With B2GP-PLYP-D3(BJ)//ωB97X-D3(BJ), we obtain for the gas-phase dissociative electron attachment e⁻ + SiH(NsBu2) → SiH + NsBu2⁻ (remark: not checked against measurements) a thermodynamic energy threshold E<sub>thr</sub> at 0 K of 3.17 eV.

Calculations on the gas-phase reaction Ru(C2H5)Cp(CO)2 + cyclo[OSiH2OSiH2OSiH2OSiH2] → Ru(OSiH2OSiH2OSiH2OSiH2CH2CH3)Cp(CO)2 (second reactant: a molecular model of a siloxane ring of four Si; surface modeled: silica) with ωB97X-D3(BJ) yield a reacting Ru-C bond length in reactant 1 of 2.13 Å, a Mayer's bond order for the reacting ruthenium-carbon bond in the first-listed reactant of 0.91, a Hirshfeld partial charge on the Ru atom of the first reactant of 0.33 e, a length of the reacting Si–O bond in the second reactant of 1.63 Å, a BO_Mayer(Si–O) of the reacting bond in reactant 2 of 1.12 and a partial atomic charge (Hirshfeld) on the reacting silicon of the second reactant of 0.5 e.

With ωB97X-D3(BJ), we obtain for gaseous MoCpH(CO)2⁻ (doublet, anion of: dicarbonyl(cyclopentadienyl)hydridomolybdenum) a sum of Hirshfeld atomic spin populations over the Cp ligand of 0.10, a Hirshfeld spin population of the monatomic H ligand on the central Mo of 0.02, a minimum Hirshfeld spin population on a single CO ligand of 0.07 and a Hirshfeld spin pop. per CO ligand (max) of 0.12.

With DFT (LDA), we obtain for wurtzite AlN alloyed with Ga at 50% of the cation sites (stress-free, one quasi-random Al24Ga24N48 cell) an ε<sub>⊥</sub>^S (static, E ⊥ c) of 8.85 and a static relative permittivity ε<sub>r</sub> along c at constant strain of 9.99.

With RPBE//rev-vdW-DF2, we obtain for the cyclo[CH<sub>2</sub>CH<sub>2</sub>CH<sub>2</sub>CH<sub>2</sub>CH<sub>2</sub>] ring on the Ru/Si termination of CsCl-type RuSi(110) (remark: the same calculation in rev-vdW-DF2 missed its lab check) an adsorption energy ΔE<sub>ads</sub> (exothermic negative) of 0.32 eV and a formation energy ΔE<sub>f</sub> with respect to gaseous CH<sub>4</sub> and H<sub>2</sub> of 4.43 eV.

Calculations on AlCl3 on bare NiSi(010), Miller indices referred to the Pnma cell with b as the short axis (associative (non-dissociative) adsorption at 0.89 nm⁻²) with vdW-DF2 (remark: not checked against measurements; the thin slab distorts; counts from the monomer, though the vapour can be largely dimers; the surface is metastable, as it has a lower form) yield an adsorbate binding energy E<sub>b</sub> (more negative = stronger binding) of -1.19 eV.

Calculations on interstitial H near the interface of amorphous SiO2 on amorphous InGaZnO4 (1.9 Å into the amorphous InGaZnO4 from interface 2, bonded to 1 O at charge +1, bonded to 1 Zn at charge -1) with hybrid DFT (HSE06) (remark: one site in one model; shallow levels aren't counted) yield an equilibrium charge state over the entire bandgap of amorphous InGaZnO<sub>4</sub> of 1 e.

With hybrid DFT (HSE06), we obtain for a single F-for-O substitution in an amorphous oxide with cation composition In:Ga:Zn = 10:1:1 (at an O site originally bonded to Ga at 1.86 Å, Ga at 1.87 Å, Zn at 1.97 Å) (remark: a learned potential made the glass; not checked against measurements; one site in one model) a reaction energy E<sub>r</sub> for occupying the vacant O site from ½F<sub>2</sub> (charge state going from 0 to +1, electron chemical potential at the CBM, negative if downhill) of -5.35 eV and a reaction energy E<sub>r</sub> for occupying the vacant O site from ½F<sub>2</sub> (charge state going from +2 to +1, electron chemical potential at the CBM, negative if downhill) of -3.45 eV.

Calculations on wurtzite AlN alloyed with Lu at 33.3% of the cation sites ((0001) film at -1% biaxial strain, one quasi-random Al32Lu16N48 cell, uniform polarization reversal through the layered hexagonal structure) with DFT (r2SCAN) (remark: the same calculation in r2SCAN+rVV10 missed its lab check; real films switch at far lower fields) yield a forward intrinsic coercive field (maximum-slope estimate from the switching path) of 32.6 MV/cm and an intrinsic coercive field from the maximum slope of the switching path, backward of 32.6 MV/cm.

Calculations on adsorbed W(CO)<sub>6</sub> on a fluorinated wz-ZnO (10-10) surface carrying 11.9 F atoms per nm² (coverage 0.75 per nm², intact) with r2SCAN+rVV10 (remark: the surface is metastable, as it has a lower form) yield a shortest nonbonded O···Zn distance between adsorbate O and surface Zn of 2.89 Å and a largest change in W-C bond length on adsorption of -0.020 Å.

With LAK ΔSCF on r2SCAN geometries, we obtain for an O atom (neighbours In at 2.11 Å (which has 6 O), In at 2.12 Å (5 O), In at 2.25 Å (5 O), In at 2.26 Å (6 O)) in amorphous In-Ga oxide (In:Ga = 3:1) (defect-free, quenched sample 1) (remark: not checked against measurements; a learned potential made the glass) a ΔBE(O 1s) relative to the O mean in the defect-free film of 0.18 eV.

Calculations on a Re-for-Zr substitution (ReZr) in monoclinic ZrO<sub>2</sub> in No. 14 (net spin 0 μB at charge -3 and 1 μB at charge -4, in a metastable form at charge -3) with hybrid DFT (HSE06) (remark: one charge is never the lowest (negative U); a lower electronic state was found; the host also self-traps holes; such values missed their lab check) yield a photoluminescence linewidth at 0 K for recombination of a valence-band hole with the defect in charge state -4 of 0.49 eV.

Calculations on interstitial H in a non-crystalline In-Ga-Zn mixed oxide (In:Ga:Zn = 2:1:3 by moles of metal) with DFT (r2SCAN) (remark: a learned potential made the glass; not checked against measurements; the RPA puts such levels lower in energy) yield an inter-sample SD of the (+1/-1) defect transition level from each charge state's minimum-energy site (non-hydride configurations excluded at q = -1) of 0.12 eV.

Calculations on a Sc-for-Zn substitution (ScZn) in ZnInGaO<sub>4</sub> in No. 160 (ordered model, charge +1, no free-carrier scattering, averaged over directions) with PBEsol (partly with r2SCAN force constants) + T-matrix and Boltzmann transport (remark: the same calculation in r2SCAN missed its lab check on dopants that give free carriers; the defect's scattering is probably a little low; the real, disordered material conducts heat much less well) yield a n<sub>defect</sub> for a 10% reduction in κ<sub>L</sub> at 300 K of 2.7e+20 per cm³.

Calculations on a P–C defect pair (PSi–CSi) in α-quartz SiO<sub>2</sub> (in its lowest form at each charge) with hybrid DFT (HSE06) (remark: not checked against measurements) yield a relaxation volume (charge state +1, electron reservoir at the VBM) of -28.7 Å^3, a relaxation volume for q = +1, E<sub>F</sub> at the CBM of -11.8 Å^3, a strain derivative of the defect formation energy, dE_f/dε, for biaxial tension in the (001) plane, q = +1, E<sub>F</sub> at the VBM of 113 meV/%, a lowest slope of formation energy vs. tensile strain among defect orientations, uniaxial stress along [100], charge +1, Fermi level at the valence band maximum of 30 meV/% and a formation energy change per unit tensile strain under [100] uniaxial stress, highest value over orientations, q = +1, E<sub>F</sub> at the valence band maximum of 85 meV/%.

Calculations on the reaction AsH3(g) + H* → AsH2* + H2(g) (exchange with a surface group; the two bonds swap partners) at a surface Si atom that is rebonded to a step on H-terminated Si(001)-(2×1) with rebonded SB steps (4.73 nm² cell) with ωB97M-V//r2SCAN+rVV10 (remark: not checked against measurements) yield an adsorption energy before reaction (negative if bound) of -0.33 eV, an E<sub>rxn</sub> (separated products vs. separated reactants) of -0.34 eV, a reaction energy excluding product desorption (separated reactants to adsorbed products) of -0.42 eV and a desorption energy E<sub>des</sub> (gaseous product) of 0.07 eV.

With RPBE//rev-vdW-DF2, we obtain for SiBrCl<sub>3</sub>(a) → SiBrCl<sub>2</sub>(a) + Cl(a) on the Si-terminated (111) face of TiSi<sub>2</sub>, Strukturbericht C54 a transition-state energy referenced to the vapor-phase reactant of 1.11 eV.

With scalar-relativistic Hartree-Fock, we obtain for an isolated Cu⁰–Ru⁰ atom pair (lowest electronic state found, relative to the separate atoms) (remark: not checked against measurements) an interaction potential at an internuclear distance of 2.2 Å of 0.623 eV.

Calculations on SrCu<sub>2</sub>Ge<sub>2</sub> in No. 139 (r2SCAN structure) with r2SCAN + Boltzmann transport with a constant mean free path (remark: this method missed its lab check; the bands' parts of the mean Hall coefficient nearly cancel, so unequal scattering could change even its sign) yield an ordinary low-field Hall coefficient R<sub>H</sub> for B ∥ a at 295 K (negative for electrons) of 1.21 ×10⁻¹⁰ m³/C, a 295 K low-field ordinary Hall coefficient (B along c, electrons negative, holes positive) of -0.519 ×10⁻¹⁰ m³/C and a directionally averaged low-field Hall coefficient R<sub>0</sub> at T = 295 K of 0.631 ×10⁻¹⁰ m³/C.

With r2SCAN+rVV10, we obtain for (Sc,Ta)-codoped HfO<sub>2</sub> in the non-polar Pbcn phase, with Sc on 6.25% and Ta on 6.25% of cation sites (stress-free, one quasi-random Hf28Sc2Ta2O64 cell) a V/N<sub>cation</sub> of 36.23 Å^3.

Calculations on the gas-phase ion-pair formation e⁻ + MgHEt → MgH⁺ + C2H5⁻ + e⁻ with PBE0-D3(BJ)//ωB97X-D3(BJ) (remark: not checked against measurements) yield a thermodynamic energy threshold E<sub>thr</sub> at 0 K of 9.68 eV.

Calculations on perovskite CaTiO<sub>3</sub> with 2 substitutional Ga_Ti and 1 V_O in 8 formula units (lowest arrangement found, stress-free, space group Pm, pseudocubic axes a ≤ b ≤ c) with DFT (LDA) (remark: the same calculation in PBEsol on the r2SCAN+rVV10 structure missed its lab check) yield an optical dielectric constant along the a axis of 5.67, an ε<sub>∞</sub> (E ∥ b) of 5.63 and an optical permittivity ε<sub>∞</sub> along c of 5.66.

Calculations on Li<sub>4</sub>La<sub>3</sub>Ge<sub>4</sub> in No. 71 (r2SCAN structure, axes a < b < c) with LAK yield an areal ballistic conductance for transport normal to the (111) plane of 0.240 ×10¹⁵ S/m².

With DFT (r2SCAN), we obtain for an additional rhodium atom in the amorphous Ta<sub>36</sub>Si<sub>14</sub>N<sub>50</sub> matrix (relaxed from the largest voids, mean over sites) (remark: this method missed its lab check; a learned potential made the glass; the glass settled further at some sites; single hops understate the barrier to diffusion) a lowest barrier for a single hop of 1.38 eV and a solution energy at the saddle point of the lowest-barrier hop, relative to bulk Rh of 1.21 eV.

With RPBE, we obtain for the Σ31 (651)[-111] symmetric tilt grain boundary in bcc W (remark: not checked against measurements) a W<sub>sep</sub> of 4.41 J m-2.

With HISS, we obtain for interstitial N in monoclinic HfO2 in P21/c (net spin 1 μB at charge -2 and 0 μB at charge -3) (remark: one charge is never the lowest (negative U); the same atoms are lower as another defect; the host also self-traps holes; such values missed their lab check) a vertical PL energy, valence band hole captured by the defect at q = -3 of 1.75 eV and a vertical photoionisation energy for hole release from charge state -2 of 5.68 eV.

Calculations on Cu on W's site in WSi2 in I4/mmm with PBEsol + defect scattering theory (remark: not checked against measurements; only the initial slope, as a whole at.% may add far less) yield an average residual resistivity per at.% over crystal directions, dilute limit of 84.8 μΩ cm per at.%.

Calculations on *Si<sub>2</sub>Cl<sub>6</sub> → *SiCl<sub>2</sub>SiCl<sub>3</sub> + *Cl on TaSi<sub>2</sub>(10-12) (Si-terminated) with r2SCAN+rVV10//rev-vdW-DF2 (remark: not checked against measurements) yield a ΔE of reaction with adsorbates at infinite separation of -1.24 eV.

Calculations on CH<sub>3</sub>CHNHCH<sub>3</sub>(ads) → CH<sub>3</sub>CNHCH<sub>3</sub>(ads) + H(ads) on Ni-terminated δ-Ni<sub>2</sub>Si(100) (axes b < a < c) with rev-vdW-DF2 yield a d<sub>TS</sub>(C-H), breaking bond of 1.58 Å, an imaginary frequency of the transition state (magnitude, rigid slab) of 811 cm-1, a net Bader charge of the adsorbate at the transition state of 0.11 e and a zero-point energy contribution to the forward activation barrier of -0.21 eV.

Calculations on dissociative electron attachment to gas-phase YOCl yielding Cl⁻ and YO with r2SCAN-D4//ωB97X-D3(BJ) (remark: not checked against measurements) yield a thermodynamic energy threshold E<sub>thr</sub> at 0 K of 1.18 eV.

With r2SCAN+rVV10, we obtain for a shorted capacitor of tetragonal (P4mm) BaTiO3 (001) between Ir-ended IrAl(001) electrodes (17 cation planes thick, ending in BaO, CsCl-type IrAl strained to fit the film, abrupt single-domain model) (remark: not checked against measurements; the electrode is strained by up to 6.2%; carriers spilled into the film in r2SCAN+rVV10, so barriers and fields reflect a pinned band edge, not the interface) an out-of-plane polarization of the mid-film structure, evaluated at zero field of 41.6 μC cm⁻² and an electric displacement field (D) at the film midplane of 43.1 μC cm⁻².

With r2SCAN-D4//ωB97X-D3(BJ), we obtain for Cl⁻ formation from gaseous MoF<sub>3</sub>Cl<sub>3</sub> by electron-induced ion-pair dissociation, leaving MoF<sub>3</sub>Cl<sub>2</sub>⁺ (remark: not checked against measurements) a thermodynamic energy threshold E<sub>thr</sub> at 0 K of 7.72 eV.